DFT results

When O3-lithium chromium oxide is calculated with DFT-HSE06, the calculated bandgap is 4.99 eV.